DFT results

r2SCAN molecular dynamics run on Si0.5Ge0.5(100) (2×1), H-capped on every dimer atom, with 0.8 nm⁻² of extra O added, recoil ejection of SiH from the surface, kick along the outward normal to the group SiH as a whole, which has 1 Si-Si, 1 Si-Ge and 1 Si-O bonds to the surface and whose Si lies 1.38 Å below the highest atom, 1.22 nm² cell at 0 K, one trajectory after a recoil of 11.85 eV finished: maximum magnitude of the restoring force acting on the outgoing SiH = 6.32 eV/Å, outward normal displacement Δz of SiH at the force maximum = 1.00 Å, ejection angle from the surface normal as the SiH clears the surface = 39 °, E_trans,∥(SiH) on clearing the surface = 0.62 eV, rotational and vibrational kinetic energy of SiH on leaving the surface = 0.48 eV, E_kin of the slab at the instant the ejected SiH clears the surface = 0.93 eV